First-principles data

- V_O complex with 2 N replacing 2 neighboring O, near the a-Al₂O₃/a-InGa₃Zn₂O₈ interface, 0.3 Å into the amorphous InGa3Zn2O8 from interface 1: TASK (remark: one site in one model; shallow levels aren't counted; involves a charge at which two N have bonded as N2 or its anion; the defect moves or rebonds away from this site; includes a wider rearrangement of the stack) stable charge with the Fermi level at the VBM of amorphous InGa3Zn2O8 6 e
- N on O's site near the interface of amorphous HfO2 on amorphous InGa3Zn2O8, 6.4 Å into the amorphous InGa3Zn2O8 from interface 1, at a site bonded to 2 Ga + 1 In: r2SCAN (remark: one site in one model; shallow levels aren't counted) stable charge with the Fermi level at the VBM of amorphous InGa3Zn2O8 1 e, stable charge with the Fermi level at the CBM of amorphous InGa3Zn2O8 -1 e